Crystal & System & Functional & Remark & Transition-state energy referenced to the vapor-phase reactant [eV] \\
\hline
reaction Ru(dmbd)(CO)3* → Ru(CH3C(CH)C(CH2)CH3)(CO)3* + H* on Ru(10-15) precovered with 1.2 dmbd per nm² & 1.69 nm² cell, dmbd: 2,3-dimethylbutadiene & rev-vdW-DF2 & this method missed its lab check on clean surfaces' barriers & -3.65 \\
reaction MoH2Cp2* → MoHCp2* + H* on Mo(110) & - & optB88-vdW//rev-vdW-DF2 & the same calculation in rev-vdW-DF2 missed its lab check; it probably has a faster way to split & -4.28 \\
reaction Ir(acac)3* → Ir(CH3C(O)CC(CH3)O)(acac)2* + H* on Ir(211) precovered with 5.5 CH3 per nm² & 1.82 nm² cell, acac: acetylacetonate & r2SCAN+rVV10//rev-vdW-DF2 & the same calculation in rev-vdW-DF2 missed its lab check on clean surfaces' barriers; any barrier to entering the layer is left out & -0.71 \\